HSE06 run on zincite (ZnO), complex of a Li substitutional on Zn and a Na substitutional on Zn, charge -1, spin 1/2, about C1 symmetry, nucleus: Na with 4 O at 2.15 to 2.28 Å, part of the defect, 2.28 Å from the atom with the most spin finished: quadrupole coupling eQVzz/h of ²³Na = 5.04 MHz, field-gradient asymmetry η = 0.21, net spin on the atom (in its Voronoi cell) = 0.014 electrons, net p spin on the atom (in its PAW sphere) = 0.004 electrons